Calculated properties

GaIn2BNP3 [P1, #1] by GW (G0W0 from r2SCAN) -> calculated Eg^dir 0.700 eV
orthorhombic FeS2 by GW (G0W0 from PBE) -> calculated Eg^dir 1.340 eV
K3LuH2F4 [C2/m] by r2SCAN -> calculated Eg^dir 4.876 eV
AlGaNb2O8 [Cm], +0.5% uniaxial strain along [001] by GW (G0W0 from r2SCAN) -> calculated Eg^dir 5.830 eV
BeO [P42/mnm], -0.5% biaxial strain in the (001) plane by GW (G0W0 from PBEsol) -> calculated Eg^dir 10.06 eV; vs measured: unstrained BeO (P63mc): band gap = 10.6 eV
Be4MgSSe4 [R3m, #160], +1% biaxial strain parallel to (10-10) by HSE06 -> calculated Eg^dir 3.737 eV
Sc3Ga2Al2N7 [R3m], +2.4% uniaxial strain along [11-20], other dimensions held by r2SCAN0 -> calculated Eg^dir 3.498 eV
Y2SrCl8 [P4/mmm, #123] by r2SCAN -> calculated Eg^dir 3.729 eV
ordered Al0.625Ga0.375N [C222, #21], -0.75% uniaxial strain parallel to [100] by DD-r2SCANH -> calculated Eg^dir 4.269 eV
C10CdMn2O10 [P-1, #2] by HSE06 -> calculated Eg^dir 4.118 eV
AgNCO [P21/m, #11] by GW (G0W0 from PBE) -> calculated Eg^dir 5.026 eV
Li5HCl4 [I4/mmm], +2% uniaxial strain along [110], other dimensions held by r2SCAN+rVV10 -> calculated Eg^dir 5.229 eV
Zn2CdMgO4 [Pm, #6], +2% (010) biaxial strain, out-of-plane dimension fixed by HSE06@PBE -> calculated Eg^dir 2.305 eV
VNa3Te4 [R3m, #160] by HSE06 -> calculated Eg^dir 0.890 eV, hole effective mass mh* harmonically averaged over directions 0.414 m₀
CH4N2S [P21/c, #14] by rVV10 -> calculated Eg^dir 4.072 eV
Si3Ge5 [R3m], +3% biaxial strain in the (0001) plane, other dimensions held by r2SCAN -> calculated Eg^dir 0.333 eV
Zn2SiTe4 [I-42m, #121] by DD-r2SCANH -> calculated Eg^dir 2.293 eV
K2InSbI6 [R3] by vdW-DF-C09 -> calculated Eg^dir 0.963 eV
MgSr2H6 [P-3m1, #164], +1% uniaxial strain parallel to [11-20] by LDA -> calculated Eg^dir 2.776 eV
C20H16Br2 [P-1, #2], -1.6% biaxial strain parallel to (001) by DSH -> calculated Eg^dir 5.686 eV
GaAlIn2Se4 [P1, #1], +1.6% biaxial strain parallel to (010) by HSE06 -> calculated Eg^dir 1.387 eV
As2SSe2 [C2/m, #12], P = 0.5 GPa by CAM-B3LYP -> calculated Eg^dir 3.897 eV
ZnCdMg2Te4 [I-42m, #121], +2% biaxial strain parallel to (001) by HSE06 -> calculated Eg^dir 2.309 eV, elastic strain energy 3.267 meV per atom, half-trace of the in-plane stress tensor (compression negative) 0.840 GPa
C2H2N4O12 [P21/c], +1.2% biaxial strain in the (010) plane by DD-RSH-CAM -> calculated Eg^dir 9.505 eV
C6H14O5 [C2], at 4.5 GPa by HSE06+D3(BJ) -> calculated Eg^dir 7.946 eV, hole effective mass mh* harmonically averaged over directions 1.787 m₀
Tl3K3H4F2 [C2, #5], using the Cs3K3H4F2 cell parameters by r2SCAN+D3(BJ)-ATM+SOC -> calculated Eg^dir 0.846 eV
TlLi2AsS4 [I-42m, #121], +1% biaxial strain parallel to (100) by HSE06 -> calculated Eg^dir 2.543 eV, median optical transition energy 6.782 eV, elastic strain energy 0.495 meV per atom, half-trace of the in-plane stress tensor (compression negative) 0.412 GPa
C18H8N4O2 [C2/m, #12], +1% uniaxial strain parallel to [100] by HSE06+D3(BJ) -> calculated Eg^dir 2.826 eV
C2H2N2S [Pnma, #62], P = 4 GPa by PBE0 -> calculated Eg^dir 3.735 eV
C10H16N2Se2 [P-1], at 1 GPa by LDA -> calculated Eg^dir 2.501 eV
Al7AsSb6 [I-4m2, #119] by DSH -> calculated Eg^dir 1.651 eV
SnGa2ZnO6 [R3, #146], +3% uniaxial strain parallel to [11-20] by HSE06 -> calculated Eg^dir 3.634 eV, elastic strain energy 6.822 meV per atom, uniaxial normal stress (compression negative) 7.125 GPa